crystal  space group  system  functional  result
In2CH2  P-3m1, no. 164  -  PET-MAD-S 1.6 (machine-learned potential)  wavenumber of the lowest-lying optical phonon at the Brillouin zone centre (negative if imaginary) 108.8 cm^-1
GaAl5P5As  Cm, no. 8  -  r²SCAN  wavenumber of the lowest-lying optical phonon at the Brillouin zone centre (negative if imaginary) 89.06 cm^-1; direction-averaged optical dielectric constant 7.814; n_avg (long-wavelength limit, mean over directions) 2.795
MgCd2ZnSO3  Pm, no. 6  -  HSE12s  wavenumber of the lowest-lying optical phonon at the Brillouin zone centre (negative if imaginary) 68.71 cm^-1
Ga3AlP2Sb2  P3m1, no. 156  ε_[11-20] = -2%, uniaxial  GGA-PBEsol  wavenumber of the lowest-lying optical phonon at the Brillouin zone centre (negative if imaginary) 38.35 cm^-1
BeZn2CdTe4  P-42m, no. 111  -  MACE-MPA-0 (machine-learned potential)  wavenumber of the lowest-lying optical phonon at the Brillouin zone centre (negative if imaginary) 42.77 cm^-1
Se  Cmcm, no. 63  -  DFT-LDA  wavenumber of the lowest-lying optical phonon at the Brillouin zone centre (negative if imaginary) 29.76 cm^-1
Sc3PtZn2  P-3m1, no. 164  -  PET-OMat-S (machine-learned potential)  wavenumber of the lowest-lying optical phonon at the Brillouin zone centre (negative if imaginary) 63.61 cm^-1
SnCGeSi5  Pmm2  +6.75% shear strain between [001] and [010]  PET-MAD-S 1.6 (machine-learned potential)  wavenumber of the lowest-lying optical phonon at the Brillouin zone centre (negative if imaginary) 78.56 cm^-1
W4CuAl3  P3m1, no. 156  -  EAM (force field)  wavenumber of the lowest-lying optical phonon at the Brillouin zone centre (negative if imaginary) 20.04 cm^-1
VNb4  C2/m, no. 12  -  GGA-PBEsol  wavenumber of the lowest-lying optical phonon at the Brillouin zone centre (negative if imaginary) 82.28 cm^-1
CuBC4N4  P-43m  -3% uniaxial strain along [001]  GGA-PBEsol  wavenumber of the lowest-lying optical phonon at the Brillouin zone centre (negative if imaginary) 87.03 cm^-1; direction-averaged optical dielectric constant 3.273; n_avg (long-wavelength limit, mean over directions) 1.809; refractive index difference ne − no -0.034
LuCuCd  P63/mmc, no. 194  -  HISS  wavenumber of the lowest-lying optical phonon at the Brillouin zone centre (negative if imaginary) 73.87 cm^-1